First-principles data

Q: What does r2SCAN+rVV10//rev-vdW-DF2 give for the reaction Ru(C6H6)(chd)(g) + 1/3 O3(g) → Ru(s) + 2 C6H6(g) + H2O(g) (chd: 1,3-cyclohexadiene) (remark: this method missed its lab check, putting depositions too far uphill)?
A: The reaction energy (electronic) is -3.97 eV, the Gibbs free energy of reaction at 200 °C and 1 bar partial pressure of each gas is -5.18 eV, the Gibbs free energy of reaction at 300 °C and 1 bar partial pressure of each gas is -5.42 eV and the Gibbs free energy of reaction at 400 °C and 1 bar partial pressure of each gas is -5.67 eV.

Q: What does rev-vdW-DF2 give for the reaction 3 Ir(Me-amd)(CO)2(g) + 5/2 Si2H6(g) → Ir3Si5(s) + 3 CH3CHNCH3(g) + 3 HCN(g) + 6 CO(g) + 9 H2(g) (Me-amd: N,N'-dimethylacetamidinate) (remark: this method missed its lab check, putting depositions too far uphill)?
A: The reaction energy (electronic) is 3.16 eV, the Gibbs free energy of reaction at 200 °C and 1 bar partial pressure of each gas is -7.39 eV, the Gibbs free energy of reaction at 300 °C and 1 bar partial pressure of each gas is -9.29 eV and the Gibbs free energy of reaction at 400 °C and 1 bar partial pressure of each gas is -11.21 eV.

Q: What does r2SCAN+rVV10//rev-vdW-DF2 give for the reaction Ir(MeCp)(chd)(g) + 63/2 H2O2(g) → Ir(s) + 12 CO2(g) + 39 H2O(g) (chd: 1,3-cyclohexadiene) (remark: this method missed its lab check, putting depositions too far uphill)?
A: The reaction energy (electronic) is -101.66 eV, the Gibbs free energy of reaction at 200 °C and 1 bar partial pressure of each gas is -114.29 eV, the Gibbs free energy of reaction at 300 °C and 1 bar partial pressure of each gas is -116.79 eV and the Gibbs free energy of reaction at 400 °C and 1 bar partial pressure of each gas is -119.22 eV.

Q: What does optB88-vdW//rev-vdW-DF2 give for the reaction Mo((CH3)3CN)2Cl2(g) + 2/3 NH3(g) → Mo(s) + 2 CH3C(CH2)CH3(g) + H2(g) + 4/3 N2(g) + 2 HCl(g) (remark: this method missed its lab check, putting depositions too far uphill)?
A: The reaction energy (electronic) is 3.62 eV, the Gibbs free energy of reaction at 200 °C and 1 bar partial pressure of each gas is -0.21 eV, the Gibbs free energy of reaction at 300 °C and 1 bar partial pressure of each gas is -0.88 eV and the Gibbs free energy of reaction at 400 °C and 1 bar partial pressure of each gas is -1.55 eV.

Q: What does optB88-vdW//rev-vdW-DF2 give for the reaction 2 Al(CH3CH(CH2)CH3)3(g) + Ni(Me-amd)2(g) → Ni(s) + 2 Al(CH3CH(CH2)CH3)2(Me-amd)(g) + 2 CH3C(CH2)CH3(g) + H2(g) (Me-amd: N,N'-dimethylacetamidinate) (remark: this method missed its lab check, putting depositions too far uphill)?
A: The reaction energy (electronic) is -2.64 eV, the Gibbs free energy of reaction at 200 °C and 1 bar partial pressure of each gas is -4.17 eV, the Gibbs free energy of reaction at 300 °C and 1 bar partial pressure of each gas is -4.44 eV and the Gibbs free energy of reaction at 400 °C and 1 bar partial pressure of each gas is -4.71 eV.

Task: estimate the r2SCAN+rVV10//rev-vdW-DF2 result for the reaction 2 Ru(Me-amd)2(CO)2(g) + 9 SiH2Cl2(g) → Ru2Si3(s) + 6 SiHCl3(g) + 4 CH3NCCH2(g) + 4 HCN(g) + 4 CO(g) + 12 H2(g) (Me-amd: N,N'-dimethylacetamidinate) (remark: this method missed its lab check, putting depositions too far uphill).
Answer: reaction energy (electronic) 15.63 eV, Gibbs free energy of reaction at 200 °C and 1 bar partial pressure of each gas 1.13 eV, Gibbs free energy of reaction at 300 °C and 1 bar partial pressure of each gas -1.38 eV and Gibbs free energy of reaction at 400 °C and 1 bar partial pressure of each gas -3.92 eV

Task: estimate the optB88-vdW//rev-vdW-DF2 result for the reaction Co(acac)3(g) + 2 SiH3CH3(g) → CoSi2(s) + 2 CH3CCH(g) + 3 CH2CO(g) + C2H4(g) + 3 CO(g) + 15/2 H2(g) (acac: acetylacetonate) (remark: this method missed its lab check, putting depositions too far uphill).
Answer: reaction energy (electronic) 13.82 eV, Gibbs free energy of reaction at 200 °C and 1 bar partial pressure of each gas 2.65 eV, Gibbs free energy of reaction at 300 °C and 1 bar partial pressure of each gas 0.69 eV and Gibbs free energy of reaction at 400 °C and 1 bar partial pressure of each gas -1.28 eV

Q: What does rev-vdW-DF2 give for the reaction WCl5(g) + 9/2 SiH3CH3(g) → WSi2(s) + 5/2 SiCl2(g) + 27/4 H2(g) + 9/2 CH3(g), per WCl5 consumed (remark: this method missed its lab check, putting depositions too far uphill)?
A: The reaction energy (electronic) is 8.82 eV, the Gibbs free energy of reaction at 200 °C and 1 bar partial pressure of each gas is 2.95 eV, the Gibbs free energy of reaction at 300 °C and 1 bar partial pressure of each gas is 1.91 eV and the Gibbs free energy of reaction at 400 °C and 1 bar partial pressure of each gas is 0.85 eV.

Task: estimate the rev-vdW-DF2 result for the reaction 4 RhSi(s) + Rh(CH2CHCH2)(CO)2(g) → Rh5Si3(s) + SiO2(s) + 15/4 C(s) + 5/4 CH4(g) (remark: this method missed its lab check, putting depositions too far uphill).
Answer: reaction energy (electronic) -7.30 eV, Gibbs free energy of reaction at 200 °C and 1 bar partial pressure of each gas -6.84 eV, Gibbs free energy of reaction at 300 °C and 1 bar partial pressure of each gas -6.76 eV and Gibbs free energy of reaction at 400 °C and 1 bar partial pressure of each gas -6.67 eV

Task: estimate the optB88-vdW//rev-vdW-DF2 result for the reaction Ti(N(CH3)2)3Cp(g) + 2 SiH2Cl2(g) → TiSi2(s) + CpH(g) + 3 CH3NCH2(g) + H2(g) + 4 HCl(g) (remark: this method missed its lab check, putting depositions too far uphill).
Answer: reaction energy (electronic) 7.67 eV, Gibbs free energy of reaction at 200 °C and 1 bar partial pressure of each gas 3.10 eV, Gibbs free energy of reaction at 300 °C and 1 bar partial pressure of each gas 2.27 eV and Gibbs free energy of reaction at 400 °C and 1 bar partial pressure of each gas 1.43 eV

Q: What does RPBE//rev-vdW-DF2 give for the reaction TaCp(CO)4(g) + 5/3 [AlH(CH3)2]3(g) → Al3Ta(s) + 2 Al(CH3)3(g) + CpH(g) + 4 CO(g) + 4 CH4(g) (remark: this method missed its lab check, putting depositions too far uphill)?
A: The reaction energy (electronic) is 0.81 eV, the Gibbs free energy of reaction at 200 °C and 1 bar partial pressure of each gas is -4.43 eV, the Gibbs free energy of reaction at 300 °C and 1 bar partial pressure of each gas is -5.51 eV and the Gibbs free energy of reaction at 400 °C and 1 bar partial pressure of each gas is -6.55 eV.

Task: estimate the r2SCAN+rVV10//rev-vdW-DF2 result for the reaction Ni(acac)2(g) + Si2H6(g) → NiSi2(s) + 2 CH3C(O)CHCCH2(g) + 2 H2(g) + 2 H2O(g) (acac: acetylacetonate) (remark: this method missed its lab check, putting depositions too far uphill).
Answer: reaction energy (electronic) 2.26 eV, Gibbs free energy of reaction at 200 °C and 1 bar partial pressure of each gas -0.82 eV, Gibbs free energy of reaction at 300 °C and 1 bar partial pressure of each gas -1.43 eV and Gibbs free energy of reaction at 400 °C and 1 bar partial pressure of each gas -2.03 eV

Q: What does rev-vdW-DF2 give for the reaction Co(iPr-dad)2(g) + 1/3 Si3H8(g) → CoSi(s) + 2 CH3CH(CH3)NCCHNC(CH3)CH3(g) + 10/3 H2(g) (iPr-dad: 1,4-diisopropyl-1,4-diazabutadiene) (remark: this method missed its lab check, putting depositions too far uphill)?
A: The reaction energy (electronic) is 2.22 eV, the Gibbs free energy of reaction at 200 °C and 1 bar partial pressure of each gas is -1.22 eV, the Gibbs free energy of reaction at 300 °C and 1 bar partial pressure of each gas is -1.82 eV and the Gibbs free energy of reaction at 400 °C and 1 bar partial pressure of each gas is -2.42 eV.

Task: estimate the rev-vdW-DF2 result for the reaction MoF6(g) + 7 SiH2Cl2(g) → MoSi2(s) + 7/2 SiCl4(g) + 3/2 SiF4(g) + 7 H2(g) (remark: this method missed its lab check, putting depositions too far uphill).
Answer: reaction energy (electronic) -8.02 eV, Gibbs free energy of reaction at 200 °C and 1 bar partial pressure of each gas -9.56 eV, Gibbs free energy of reaction at 300 °C and 1 bar partial pressure of each gas -9.82 eV and Gibbs free energy of reaction at 400 °C and 1 bar partial pressure of each gas -10.10 eV

Task: estimate the rev-vdW-DF2 result for the reaction ScCp3(g) + 63/5 Al(CH3)2Cl(g) → Al3Sc(s) + 33/10 AlCp(g) + 63/10 Al(CH3)Cl2(g) + 3/2 H2(g) + 87/5 CH3(g) (remark: this method missed its lab check, putting depositions too far uphill).
Answer: reaction energy (electronic) 36.90 eV, Gibbs free energy of reaction at 200 °C and 1 bar partial pressure of each gas 26.02 eV, Gibbs free energy of reaction at 300 °C and 1 bar partial pressure of each gas 24.15 eV and Gibbs free energy of reaction at 400 °C and 1 bar partial pressure of each gas 22.30 eV

Q: What does rev-vdW-DF2 give for the reaction Rh(EtCp)(chd)(g) + 39/2 O3(g) → Rh(s) + C6H6(g) + 7 CO2(g) + 39/2 O2(g) + 11/2 H2O(g) (chd: 1,3-cyclohexadiene) (remark: this method missed its lab check, putting depositions too far uphill)?
A: The reaction energy (electronic) is -66.36 eV, the Gibbs free energy of reaction at 200 °C and 1 bar partial pressure of each gas is -74.77 eV, the Gibbs free energy of reaction at 300 °C and 1 bar partial pressure of each gas is -76.59 eV and the Gibbs free energy of reaction at 400 °C and 1 bar partial pressure of each gas is -78.36 eV.

Q: What does rev-vdW-DF2 give for the reaction Ir(C2H4)2Cp(g) + 3/2 Al(CH3)2Cl(g) → IrAl(s) + 1/2 AlCl3(g) + CpH(g) + 2 C2H4(g) + 3/2 C2H2(g) + 5/2 H2(g) (remark: this method missed its lab check, putting depositions too far uphill)?
A: The reaction energy (electronic) is 3.10 eV, the Gibbs free energy of reaction at 200 °C and 1 bar partial pressure of each gas is -0.50 eV, the Gibbs free energy of reaction at 300 °C and 1 bar partial pressure of each gas is -1.12 eV and the Gibbs free energy of reaction at 400 °C and 1 bar partial pressure of each gas is -1.74 eV.

Task: estimate the r2SCAN+rVV10//rev-vdW-DF2 result for the reaction 4 CoSi(s) + Co(CH2CHCH2)(CO)3(g) → 5/2 Co2Si(s) + 3/2 SiO2(s) + 19/4 C(s) + 5/4 CH4(g) (remark: this method missed its lab check, putting depositions too far uphill).
Answer: reaction energy (electronic) -9.76 eV, Gibbs free energy of reaction at 200 °C and 1 bar partial pressure of each gas -9.09 eV, Gibbs free energy of reaction at 300 °C and 1 bar partial pressure of each gas -8.96 eV and Gibbs free energy of reaction at 400 °C and 1 bar partial pressure of each gas -8.82 eV

Q: What does rev-vdW-DF2 give for the reaction 31 NiCp2(g) + 12 SiHCl3(g) + 167 H2(g) → Ni31Si12(s) + 155 C2H4(g) + 36 HCl(g) (remark: this method missed its lab check, putting depositions too far uphill)?
A: The reaction energy (electronic) is -29.47 eV, the Gibbs free energy of reaction at 200 °C and 1 bar partial pressure of each gas is -18.89 eV, the Gibbs free energy of reaction at 300 °C and 1 bar partial pressure of each gas is -21.21 eV and the Gibbs free energy of reaction at 400 °C and 1 bar partial pressure of each gas is -22.89 eV.

Q: What does rev-vdW-DF2 give for the reaction NbI5(g) + 13/4 SiH3N(CH3)2(g) → NbSi2(s) + 5/4 SiI4(g) + 13/4 CH3NCH2(g) + 13/2 H2(g), per NbI5 consumed (remark: this method missed its lab check, putting depositions too far uphill)?
A: The reaction energy (electronic) is 2.75 eV, the Gibbs free energy of reaction at 200 °C and 1 bar partial pressure of each gas is -1.83 eV, the Gibbs free energy of reaction at 300 °C and 1 bar partial pressure of each gas is -2.63 eV and the Gibbs free energy of reaction at 400 °C and 1 bar partial pressure of each gas is -3.43 eV.

Q: What does RPBE//rev-vdW-DF2 give for the reaction Ru(tmm)(CO)3(g) + 20/3 [Al(CH3)2Cl]2(g) + 4/3 H2(g) → RuAl2(s) + 14/3 AlH(CH3)2(g) + 20/3 Al(CH3)Cl2(g) + 2 C2H2(g) + 3 CO(g) + 32/3 CH3(g) (tmm: trimethylenemethane) (remark: this method missed its lab check, putting depositions too far uphill)?
A: The reaction energy (electronic) is 31.55 eV, the Gibbs free energy of reaction at 200 °C and 1 bar partial pressure of each gas is 15.74 eV, the Gibbs free energy of reaction at 300 °C and 1 bar partial pressure of each gas is 12.88 eV and the Gibbs free energy of reaction at 400 °C and 1 bar partial pressure of each gas is 10.05 eV.

Task: estimate the optB88-vdW//rev-vdW-DF2 result for the reaction 11 NiSi2(s) + NiCp2(g) → 12 NiSi(s) + 10 SiC(s) + 5 H2(g) (remark: this method missed its lab check, putting depositions too far uphill).
Answer: reaction energy (electronic) -10.28 eV, Gibbs free energy of reaction at 200 °C and 1 bar partial pressure of each gas -12.62 eV, Gibbs free energy of reaction at 300 °C and 1 bar partial pressure of each gas -12.89 eV and Gibbs free energy of reaction at 400 °C and 1 bar partial pressure of each gas -13.16 eV

Task: estimate the RPBE//rev-vdW-DF2 result for the reaction 4 CoSi(s) + [CoCl2]2(g) → 3 Co2Si(s) + SiCl4(g) (remark: this method missed its lab check, putting depositions too far uphill).
Answer: reaction energy (electronic) -2.72 eV, Gibbs free energy of reaction at 200 °C and 1 bar partial pressure of each gas -2.35 eV, Gibbs free energy of reaction at 300 °C and 1 bar partial pressure of each gas -2.27 eV and Gibbs free energy of reaction at 400 °C and 1 bar partial pressure of each gas -2.19 eV

Q: What does optB88-vdW//rev-vdW-DF2 give for the reaction 13 AlH(CH3)2(g) + TiF4(g) → Al3Ti(s) + 6 Al(CH3)3(g) + 4 Al(CH3)2F(g) + 13/2 H2(g) (remark: this method missed its lab check, putting depositions too far uphill)?
A: The reaction energy (electronic) is -6.97 eV, the Gibbs free energy of reaction at 200 °C and 1 bar partial pressure of each gas is -6.94 eV, the Gibbs free energy of reaction at 300 °C and 1 bar partial pressure of each gas is -7.00 eV and the Gibbs free energy of reaction at 400 °C and 1 bar partial pressure of each gas is -7.06 eV.